Calculated properties

Sc2ZnGeN4 in I-4, No. 82, +1.6% biaxial strain parallel to (110) by PBEsol -> strain energy Es 4.614 meV/atom, average in-plane normal stress (+ tensile, − compressive) 3.689 GPa
CsRbGeCl4 in I4mm, No. 107 by HLE17 -> directionally averaged hole effective mass (harmonic mean) 0.352 m_e
Cu6SnTeSe4S4 in Imm2 by LDA -> calculated band gap 0.00 eV
TiRhNi2 in I4/mmm, No. 139, with the lattice vectors of TiRhCu2 by LDA -> mean density of states in a window of roughly ±0.2 eV centred on EF 1.251 states/eV per atom, average electron speed at the Fermi level 1.812 10⁵ m/s, near-EF spin polarization -19.32 %, maximum spin magnetic moment on a single atom 0.312 μ_B
Pd4AgAl5 in P4/mmm by r²SCAN -> theoretical density 7.619 g/cm3, average nearest-neighbor distance 2.640 Å, lattice constant a 3.090 Å, cell length c 15.26 Å, average distance from the Pd site to its 8 nearest neighbors 2.641 Å
SrPd2P4 in I4/mmm, No. 139 by PET-OMat-S (machine-learned potential) (remark: without LO-TO splitting) -> highest optical phonon frequency at Γ 469 cm-1
Ra2ZnTeO6 in Fm-3m, No. 225 by HSE06 -> frequency of the lowest Γ-point optical mode (negative values denote imaginary frequencies) 101.0 cm-1
RbKAuAs in Ama2, No. 40 by PET-OMAD-S (machine-learned potential) -> ΔEf -0.46 eV atom⁻¹
Al7NP6 in I-4m2, No. 119 by r²SCAN -> ΔEf -0.75 eV atom⁻¹
Sr2CoZnO2Se2 in P3m1, No. 156, -1.5% uniaxial deformation along [11-20] by PBEsol+DMFT (remark: not the ground state) -> largest persistent d-electron local moment in the paramagnet 2.836 μ_B, largest equal-time local magnetic moment of any d shell 2.869 μ_B
SrAu3 in R-3m by r²SCAN -> calculated band gap 0.00 eV
ScZr3Sn2 in P-4m2, No. 115 by r²SCAN -> c-axis resistivity scaling figure of merit (ρ0λ) 38.48 10⁻¹⁶ Ω m²